| Compound | Case | Theory | Remark | Thermodynamically stable charge state across the entire band gap of Si [e] |
|---|---|---|---|---|
| regular Si-Si bond with added 2 H near the interface of SiO2 on Si(001) | 0.2 Å into the amorphous SiO2 from interface 2 | TASK | one site in one model; shallow levels aren't counted | 0.00 |
| regular bond between two silicon atoms near the Si(001)/Si4O5N2 interface | 1.0 Å into the Si from interface 1, at a site bonded to 1 O + 3 Si | r²SCAN | one site in one model; shallow levels aren't counted | 0.00 |
| Si dangling bond (backed by two Si and one O) with Al in place of the Si near the interface of HfO2/SiO2 on Si(001) | 0.6 Å into the Si from interface 1, the upper (001) face of Si against SiO2 | HSE06 | one site in one model; shallow levels aren't counted | 0.00 |